With DFT (PBE), we obtain for Ti2Nb3CrN6 (Cm) a ⟨d_NN⟩ (Cr site, 6-fold coordination) of 2.134 Å.
With DFT (PBE), we obtain for Hf2TiCrN4 (P2/m) a ⟨d_NN⟩ (Cr site, 6-fold coordination) of 2.159 Å.
Calculations on WCrO6 (P21) with DFT (PBEsol) yield a ⟨d_NN⟩ (Cr site, 6-fold coordination) of 1.896 Å.